Computed values

- Au (space group Fm-3m), interstitial He at the intrinsic stacking fault on (111): RPBE on rescaled r²SCAN geometries (VASP) (remark: not checked against measurements) segregation energy at the lowest-energy site in the fault (negative = bound) -0.161 eV
- amorphous oxide with a metal composition of In:Ga:Zn = 10:1:1, In atom (neighbours O at 2.10, 2.18, 2.21, 2.25 and 2.43 Å; H at 1.83 Å; nearest metal Zn at 3.14 Å; 1.83 Å from the defect) at an O vacancy holding two H (charge 0; as two H on metals; the missing O was bonded to 2 Ga and 1 Zn; nearest metals Ga at 1.6 Å, Ga at 2.1 Å, Zn at 2.1 Å, Ga at 3.2 Å and In at 3.5 Å): HSE06 on r²SCAN geometries (remark: such values missed their lab check, which had only other elements; a learned potential made the glass; includes a lasting rearrangement of the glass) ¹¹⁵In C_Q 159 MHz, electric field gradient asymmetry parameter 0.64
- 4H-SiC (space group No. 186), complex of a vanadium substitutional on silicon and a fluorine substitutional on carbon, 4H polytype, charge +1, spin 3/2, on the hexagonal site of C and the quasi-cubic site of Si, about C1 symmetry, nucleus: Si with 4 C at 1.86 to 1.89 Å, 3.12 Å from the atom with the most spin: DD-PBE0 on HSE06 geometries (remark: this charge is never the stable one; a state with opposed spins is lower; the ground state is unsure) Voronoi spin population of the atom 0.018 electrons
- Bi at the Σ13 (431)[-111] STGB in fcc Cu, replacing Cu at the most compressed boundary site, coverage of one solute atom per 0.98 nm²: DFT-r2SCAN (remark: this method missed its lab check) dopant or impurity segregation energy, bulk Cu substitutional site as zero (negative if trapped) -0.09 eV
- Ga3AlP4 (space group P-43m), Re on Ga's site, an ordered alloy, with the pure elements as reservoirs: r²SCAN with HSE06 band edges (remark: not checked against measurements) formation energy ΔEf with the Fermi level at the center of the bandgap 2.69 eV, most stable charge state with the Fermi level at midgap 0.00 e
- monoclinic HfO2 (space group No. 14), (Sn(Hf) + S(O)) complex, charge -1, spin 1/2, on the O site with 3 Hf at a mean 2.08 Å, about C1 symmetry, nucleus: Hf with 7 O at 2.06 to 2.20 Å, 3.88 Å from the atom with the most spin: PBEsol on HSE06 geometries (remark: this charge is never the stable one) Voronoi spin population of the atom 0.011 electrons
- a-Ga2O3, O atom (neighbours Ga at 1.82 Å (which has 4 O), Ga at 1.86 Å (4 O), Ga at 2.13 Å (5 O)), defect-free melt-quenched model 6, after rearrangement to a lower-energy configuration, 1 eV broadening, energies calibrated against the measured peak of ZnO: r²SCAN with a full core hole (remark: not checked against measurements; a learned potential made the glass) maximum cross-section σ_max of the 1st of 2 O K-edge absorption peaks 0.98 Mb, maximum cross-section σ_max of O K-edge absorption peak 2 of 2 0.77 Mb
- beta-Si3N4 (space group P63/m), B on Si's site next to Hf on Si's site, charge 0, spin 1/2, about Cs symmetry, nucleus: Si with 4 N at 1.73 to 1.75 Å, 3.31 Å from the atom with the most spin, mean of 2 alike: PBEsol on HSE06 geometries (remark: the isotropic part lacks core polarization) ²⁹Si a_iso 3.55 MHz, ²⁹Si anisotropic HFCC A_aniso (A∥ = A_iso + 2A_aniso) -0.31 MHz